3C-SiC (space group F-43m) with 1.56% of the C atoms replaced by Pb (7.6×10²⁰ cm⁻³), periodic dopants in charge state q = 0, undoped lattice parameters from r2SCAN, w/o SOC by LAK on r2SCAN geometries (remark: not checked against measurements) => dopant scattering potential for electrons (rms matrix element times cell volume, between states 1.44 Å⁻¹ apart and 0.00 eV from the band edge) 160 eV Å³
2H-WS₂ (space group P63/mmc) with Te replacing 2.08% of the S atoms (7.7×10²⁰ cm⁻³), bulk layered compound, periodic impurities in the neutral charge state, lattice vectors from r2SCAN+rVV10 before doping, SOC off by HSE06 on r2SCAN+rVV10 geometries (remark: not checked against measurements) => dopant scattering potential for electrons (rms matrix element times cell volume, between states 0.66 Å⁻¹ apart and 0.00 eV from the band edge) 23 eV Å³
F-43m AlSb with [O_Sb] = 1.1×10²¹ cm⁻³ (6.25% of Sb sites), neutral dopant array, unrelaxed cell (undoped r2SCAN+rVV10 lattice), site symmetry 3m, SOC off by DFT (r2SCAN) (remark: not checked against measurements) => dopant scattering potential for electrons (rms matrix element times cell volume, between states 1.02 Å⁻¹ apart and 0.02 eV from the band edge) 110 eV Å³